DFT results

GFN1-xTB (tight binding) predicts that orthorhombic Al$_7$PAs$_6$ (space group #44) (+0.5% biaxial strain in the (001) plane) has an E$_{strain}$ of 0.261 meV/atom and an average in-plane stress (σ$_{xx}$ + σ$_{yy}$)/2 (tensile > 0) of 0.384 GPa.

PBE gives Pb2SnTiO6 (space group R3m) a total-energy difference E − E_P4/mmm of -28.65 meV/atom.

PBEsol predicts that tetragonal SrIn$_4$ (space group #139) has a formation energy of -0.30 eV/atom.

GLLB-SC predicts that orthorhombic HfGeSi$_2$O$_8$ (space group #44) (+2% biaxial strain in the (001) plane, other dimensions held) has a computed min. direct gap of 4.779 eV.